When an Au dopant on a Ge site in a sheet of Ga1 Ge1 Sb1 Se1 (1 of 9 replaced) is calculated with HSE06, the largest spin moment on one atom is 0.160 μB.
We ran PBEsol on monoclinic ordered Au2Sn0.5Si0.25Ge0.25Sb (space group No. 12) and found that its mean distance from Ge to its 6 nearest neighbours is 2.684 Å and its mean distance from Si to its 6 nearest neighbours is 2.582 Å.
When a Fe dopant on a Ni site in L12 PtNi3 (1 of 24 replaced) is calculated with HSE06 (remark: doubtful: the cell isn't fully relaxed), the substitution energy is -1.20 eV.
We ran optB88-vdW on Sc4Au3Sn (space group R-3m) and found that its density of states within about 0.4 eV of the Fermi level is 0.816 states/eV per atom.
When tetragonal ordered Zr0.25Ti0.75Fe (space group No. 123) is calculated with r2SCAN, the lattice constant a is 4.235 Å and the lattice constant c is 5.999 Å.
When the (11-20) surface of TiV3C2P2 (space group P3m1) (4.6 Å film) is calculated with HSE06, the work function is 4.47 eV.
When a neutral H vacancy (site 2 of 2) in CsH4AlO2F4 (space group C2/c) (24-atom cell) is calculated with HSE06, the mean outward shift of the defect site's first shell of neighbours is 0.151 Å and the largest shift of a host atom is 0.223 Å.
When a (110) surface slab of Ge2 Pt1 (roughly 11 Å in thickness, outermost Pt sites occupied by Pd) is calculated with PBEsol, the work function is 4.66 eV.
We ran optB86b-vdW on N substituting for O (site 1 of 3) in MgLa2HfO6 (space group P21/c) (1 in 24) and found that its net spin moment of the cell is 1 μB and its largest spin moment on one atom is 0.489 μB.
We ran PET-OMat-S (machine-learned potential) on monoclinic Ag1 Fe2 Pd6 (space group No. 12) and found that its shear modulus (Hill average) is 49.92 GPa, its Young's modulus (Hill average) is 134.0 GPa, its Poisson's ratio (Hill average) is 0.342, its longitudinal speed of sound in a polycrystal is 4.440 km/s, its transverse speed of sound in a polycrystal is 2.175 km/s and its elastic Debye temperature is 294.9 K.
We ran PBEsol+DMFT on a neutral vacant Al site (8-fold site) in tetragonal Al4 Co1 Ru3 (space group No. 123) (32-atom supercell) and found that its largest lasting moment of a d shell in the paramagnet is 0.214 μB and its largest instantaneous moment of a d shell is 1.442 μB.
When the orthorhombic C1 Cu1 Hf3(110) surface (space group No. 63) (film 6.3 angstroms in thickness) is calculated with r2SCAN, the surface energy is 2.41 J/m².